crystal & symmetry & method & K$_{0}$ [GPa] \\
\hline
OsNb$_{8}$ & I4/mmm & r2SCAN meta-GGA & 197 \\
BiLaTe & P4/nmm & r2SCAN meta-GGA & 54 \\
Os$_{2}$HfSc & Fm$\bar{3}$m & r2SCAN meta-GGA & 210 \\
MgSnP2 & I-42d & r2SCAN meta-GGA & 63 \\